DFT results

compound & case & theory & remark & result \\
\hline
Ge–Ge scission by F⁻ in aqueous media (germanium modeled as the Ge(GeH$_{3}$)(OH)$_{2}$–GeH$_{3}$ cluster) & 6 additional explicit waters, etchant concentration 1 mol/L, direct mechanism with no adduct formation, alternative to the lowest-energy path located & ωB97M-V/SMD//B3LYP-D4 & this method missed its lab check; ωB97M-V's barriers for Ge and SiGe are far above those from measured etch rates & Gibbs free energy barrier at 25 °C (largest rise from the reactants or any preceding minimum) 105.7 kJ/mol \\
the aqueous cleavage of the W-O bond of WO2(OH)-OWO2OH (a cluster model of WO3) by H3PO4 & 3 further explicit waters, etchant at 1 mol/L, a path on which the metal first binds the new group & ωB97M-V/SMD//B3LYP-D4 & this method missed its lab check; the metal has fewer neighbors than in many solids, so may react far more easily than its film; the metal may hold too few waters; ωB97M-V's barriers on metals are below measured ones; forms with a further bridge, which can be much lower, were left out & Gibbs free energy barrier at 25 °C (largest rise from the reactants or any preceding minimum) 50.1 kJ/mol; log₁₀(k$_{TST}$/s⁻¹) per bond (25 °C, [etchant] = 1 M) 4.0 \\
breaking of the Zr-O bond in a cluster model of ZrO$_{2}$, Zr(OH)F$_{2}$-OZr(OH)$_{3}$, on reaction with HCl in the aqueous phase & 1 M preassembled etchant plus 3 more explicit water molecules, initial binding of the incoming ligand at the metal, not the lowest channel identified & ωB97M-V/C-PCM//B3LYP-D4 & this method missed its lab check; the metal has fewer neighbors than in many solids, so may react far more easily than its film; the metal may hold too few waters; ωB97M-V's barriers on metals are below measured ones; forms with a further bridge, which can be much lower, were left out & Gibbs free energy barrier at 25 °C (largest rise from the reactants or any preceding minimum) 75.8 kJ/mol \\
NH$_{3}$-assisted hydrolysis of the Si–Ge bond in the SiGe cluster model SiH$_{2}$(OH)-GeH$_{3}$ in aqueous solution & 3 extra explicit H2O, [etchant] = 1 M, associative pathway & ωB97M-V/SMD//B3LYP-D4 & this method missed its lab check; ωB97M-V's barriers for Ge and SiGe are far above those from measured etch rates & Gibbs free energy barrier at 25 °C (largest rise from the reactants or any preceding minimum) 49.0 kJ/mol; log₁₀(k$_{TST}$/s⁻¹) per bond (25 °C, [etchant] = 1 M) 4.2; log10 of the dilute-limit bimolecular TST rate constant per bond in M⁻¹ s⁻¹ at 25 °C 4.2 \\
the aqueous oxidation of the Ge-Si bond of GeH2-Si on an edge of a ten-atom cage cut from silicon and capped with H, as on a (100) face, with Si elsewhere (a cluster model of SiGe) by peracetic acid & 3 further explicit waters, etchant at 1 mol/L, an alternative to the lowest path found, one-step oxidation & ωB97M-V/SMD//B3LYP-D4 & this method missed its lab check; ωB97M-V's barriers for Ge and SiGe are far above those from measured etch rates & Gibbs free energy barrier at 25 °C (largest rise from the reactants or any preceding minimum) 118.4 kJ/mol \\
reaction in which HF$_{2}$⁻, accompanied by NH$_{4}$⁺, splits the Si–N bond of the silicon nitride model fragment SiF$_{3}$-NHSiH$_{3}$ in an aqueous medium & associative mechanism, not the lowest pathway located, 3 additional explicit waters, preformed etchant complex at 1 mol/L & PBE0-D3(BJ)/SMD//B3LYP-D4 & this method missed its lab check; rough, as a constrained structure stands in for a saddle; the vibrations don't confirm a saddle; ωB97M-V's Si-N barriers are far below those from measured etch rates & Gibbs free energy barrier at 25 °C (largest rise from the reactants or any preceding minimum) 32.2 kJ/mol \\
the aqueous cleavage of the Si-N bond of Si(OH)3-NHSiH3 (a cluster model of silicon nitride) by OH⁻ & no further explicit waters, etchant at 1 mol/L, associative path & r2SCAN-D4/SMD//B3LYP-D4 & this method missed its lab check; with so few waters the barrier may be far off; ωB97M-V's Si-N barriers are far below those from measured etch rates & Gibbs free energy barrier at 25 °C (largest rise from the reactants or any preceding minimum) 69.0 kJ/mol; log₁₀(k$_{TST}$/s⁻¹) per bond (25 °C, [etchant] = 1 M) 0.7 \\
the aqueous cleavage of the Ge-Ge bond of GeH2(GeH3)-GeH3 (a cluster model of germanium) by HF & no further explicit waters, etchant at 1 mol/L, direct path with no adduct & ωB97M-V/C-PCM//B3LYP-D4 & this method missed its lab check; ωB97M-V's barriers for Ge and SiGe are far above those from measured etch rates & Gibbs free energy barrier at 25 °C (largest rise from the reactants or any preceding minimum) 213.7 kJ/mol; log₁₀(k$_{TST}$/s⁻¹) per bond (25 °C, [etchant] = 1 M) -24.6 \\
HF-mediated Si–N bond cleavage in the SiF$_{3}$-NHSi(NH$_{2}$)$_{3}$ cluster model of SiN_x in water & 3 extra explicit H2O, [etchant] = 1 M, associative pathway & r2SCAN-D4/SMD//B3LYP-D4 & this method missed its lab check; another path, with a much lower barrier, may be taken instead; ωB97M-V's Si-N barriers are far below those from measured etch rates & Gibbs free energy barrier at 25 °C (largest rise from the reactants or any preceding minimum) 34.8 kJ/mol; log₁₀(k$_{TST}$/s⁻¹) per bond (25 °C, [etchant] = 1 M) 6.7 \\
the aqueous cleavage of the Sc-O bond of Sc(OH)F(H2O)-OSc(OH)2(H2O) (a cluster model of Sc2O3) by F⁻ & 3 further explicit waters, etchant at 1 mol/L, a path on which the metal first binds the new group & ωB97M-V/C-PCM//B3LYP-D4 & this method missed its lab check; the metal has fewer neighbors than in many solids, so may react far more easily than its film; the metal may hold too few waters; ωB97M-V's barriers on metals are below measured ones; forms with a further bridge, which can be much lower, were left out & Gibbs free energy barrier at 25 °C (largest rise from the reactants or any preceding minimum) 44.9 kJ/mol; log₁₀(k$_{TST}$/s⁻¹) per bond (25 °C, [etchant] = 1 M) 4.9 \\
aqueous F⁻/NH$_{4}$⁺ cleavage of the Ge–Ge bond in GeH$_{2}$(OH)–GeH$_{3}$, a cluster model for germanium & extra explicit H2O: 3, etchant: 1 M and preassociated, path: direct, adduct-free, not the lowest found & LC-ωPBE-D3(BJ)/SMD//B3LYP-D4 & this method missed its lab check; ωB97M-V's barriers for Ge and SiGe are far above those from measured etch rates & Gibbs free energy barrier at 25 °C (largest rise from the reactants or any preceding minimum) 138.9 kJ/mol \\
Si–C bond cleavage in the SiC or SiCO cluster model SiF$_{3}$-CH$_{2}$CH$_{2}$SiH$_{3}$ by OH⁻ in aqueous solution & 3 extra explicit H2O, [etchant] = 1 M, associative pathway & PBE0-D3(BJ)/SMD//B3LYP-D4 & this method missed its lab check & Gibbs free energy barrier at 25 °C (largest rise from the reactants or any preceding minimum) 138.0 kJ/mol; log₁₀(k$_{TST}$/s⁻¹) per bond (25 °C, [etchant] = 1 M) -11.4 \\
Si–F bond cleavage in Si(OH)$_{3}$-F via acid hydrolysis with H$_{3}$O⁺ in water & 6 extra explicit H2O, [etchant] = 1 M, associative pathway & r2SCAN-D4/SMD//B3LYP-D4 & this method missed its lab check; probably too high, as the hydronium must stay beside the bond & Gibbs free energy barrier at 25 °C (largest rise from the reactants or any preceding minimum) 64.7 kJ/mol; log₁₀(k$_{TST}$/s⁻¹) per bond (25 °C, [etchant] = 1 M) 1.5 \\
Si-N cleavage reaction in silicon nitride wet etching by aqueous HF$_{2}$⁻ (model cluster Si(OH)$_{3}$-NH$_{2}$) & 1 explicit waters beyond the reactants, c(etchant) = 1 mol/L, associative & PBE0-D3(BJ)/SMD//B3LYP-D4 & this method missed its lab check; with so few waters the barrier may be far off; ωB97M-V's Si-N barriers are far below those from measured etch rates & Gibbs free energy barrier at 25 °C (largest rise from the reactants or any preceding minimum) 53.2 kJ/mol; log₁₀(k$_{TST}$/s⁻¹) per bond (25 °C, [etchant] = 1 M) 3.5 \\